DFT results

We ran r2SCAN meta-GGA on cotunnite-type magnesium dihydride and found that its total magnetic moment per atom is 0.00 Bohr magnetons per atom.
We ran r2SCAN meta-GGA on La5RhTe4 (R-3m, no. 166) and found that its total magnetic moment per atom is 0.00 Bohr magnetons per atom.
When Fr2SeBr6 (Fm-3m, no. 225) is calculated with r2SCAN+rVV10, the total magnetic moment per atom is 0.00 Bohr magnetons per atom.
When YNi3B (Imma, no. 74) is calculated with r2SCAN meta-GGA, the total magnetic moment per atom is 0.00 Bohr magnetons per atom.
We ran r2SCAN meta-GGA on KBaFe2O4 (I-4) and found that its total magnetic moment per atom is 0.12 Bohr magnetons per atom.
We ran r2SCAN+U on ZnCoCrO4 (P-4m2, no. 115) and found that its total magnetic moment per atom is 0.00 Bohr magnetons per atom.
We ran r2SCAN meta-GGA on HfOsAl (Pnma, no. 62) and found that its total magnetic moment per atom is 0.00 Bohr magnetons per atom.
We ran r2SCAN meta-GGA on BaSrBi2O6 (R3, no. 146) and found that its total magnetic moment per atom is 0.00 Bohr magnetons per atom.
When Si3As4 (P-43m, no. 215) is calculated with r2SCAN meta-GGA, the total magnetic moment per atom is 0.00 Bohr magnetons per atom.
When SrMn2UO6 (Fm-3m, no. 225) is calculated with r2SCAN+U, the total magnetic moment per atom is 0.00 Bohr magnetons per atom.
We ran r2SCAN meta-GGA on Zn5Te4S (R3m, no. 160) and found that its total magnetic moment per atom is 0.00 Bohr magnetons per atom.
We ran r2SCAN meta-GGA on MnCo4Cd (F-43m, no. 216) and found that its total magnetic moment per atom is 1.84 Bohr magnetons per atom.
We ran r2SCAN+rVV10 on NaSbTeSe (P212121) and found that its total magnetic moment per atom is 0.00 Bohr magnetons per atom.
When KNaPd (Pnma) is calculated with r2SCAN meta-GGA, the total magnetic moment per atom is 0.00 Bohr magnetons per atom.
When LaCoBN (P4/nmm, no. 129) is calculated with DFT (PBE), the total magnetic moment per atom is 0.00 Bohr magnetons per atom.
When ThTiI6 (R-3, no. 148) is calculated with r2SCAN+rVV10 (remark: the magnetic order is undecided), the total magnetic moment per atom is 0.25 Bohr magnetons per atom.
We ran r2SCAN+U on LiCoF4 (I41md, no. 109) and found that its total magnetic moment per atom is 0.00 Bohr magnetons per atom.
We ran r2SCAN meta-GGA on Li2BaEuF6 (Fm-3m, no. 225) and found that its total magnetic moment per atom is 0.70 Bohr magnetons per atom.
We ran r2SCAN meta-GGA on Li3ZrN2 (P-3m1, no. 164) and found that its total magnetic moment per atom is 0.00 Bohr magnetons per atom.
We ran r2SCAN meta-GGA on Ca6Ni8Zn15 (Fm-3m, no. 225) and found that its total magnetic moment per atom is 0.04 Bohr magnetons per atom.
We ran r2SCAN meta-GGA on AlAsO4 (aluminum orthoarsenate) (Cmcm, no. 63) and found that its total magnetic moment per atom is 0.00 Bohr magnetons per atom.
When Fe3O2F5 (C2221, no. 20) is calculated with r2SCAN+U, the total magnetic moment per atom is 0.00 Bohr magnetons per atom.
When BiF5 (bismuth(V) fluoride) (Pmmn, no. 59) is calculated with r2SCAN+D4, the total magnetic moment per atom is 0.00 Bohr magnetons per atom.
We ran r2SCAN meta-GGA on KLi2NbO4 (Ama2, no. 40) and found that its total magnetic moment per atom is 0.00 Bohr magnetons per atom.
We ran r2SCAN+D4 on SbOCl2 (P-1) and found that its total magnetic moment per atom is 0.00 Bohr magnetons per atom.
We ran DFT (PBE) on NaScSe2 (R-3m, no. 166) and found that its total magnetic moment per atom is 0.00 Bohr magnetons per atom.
We ran r2SCAN meta-GGA on CaMgPb (F-43m, no. 216) and found that its total magnetic moment per atom is 0.00 Bohr magnetons per atom.
When RbHgOBr (Pmma, no. 51) is calculated with DFT (PBE), the total magnetic moment per atom is 0.00 Bohr magnetons per atom.
When RbSc2HTe2 (P4/mmm, no. 123) is calculated with r2SCAN+rVV10 (remark: the magnetic order is undecided), the total magnetic moment per atom is 0.27 Bohr magnetons per atom.
When SrPdF4 (P42/mmc, no. 131) is calculated with r2SCAN+rVV10, the total magnetic moment per atom is 0.00 Bohr magnetons per atom.
When SrCaRhH5 (Imm2, no. 44) is calculated with r2SCAN meta-GGA, the total magnetic moment per atom is 0.00 Bohr magnetons per atom.
When Fe2Ga2S5 (P63/mmc, no. 194) is calculated with r2SCAN+rVV10, the total magnetic moment per atom is 0.00 Bohr magnetons per atom.